Computed values

Formula; Space group; Case; Functional; Remark; Result
clean Pt(111); -; ordered monolayer of the sulfonic acid C18H38O3S (R-SO3H → RSO3* + ½ H2, R = octadecyl), 5 molecules per nm², 1 per cell; r2SCAN+rVV10 on rev-vdW-DF2 geometries; "not checked against measurements; includes a rearrangement of the surface"; reaction energy per molecule (from the uncoated surface and the gas, negative if favourable) -2.10 eV
monoclinic ZrO2; P21/c; Si on Zr's site next to Ta on Zr's site, charge +1, C1 symmetry, local vibrational mode: the 2nd highest of 2, mainly a stretch of O-Si; r2SCAN meta-GGA; its lab check passed, but had no case like this; "harmonic wavenumber 870 cm-1; harmonic wavenumber (³⁰Si in place of ²⁸Si at the defect's Si) 862 cm-1; harmonic wavenumber (¹⁸O in place of ¹⁶O at an O 1.65 Å from the defect's Si) 841 cm-1"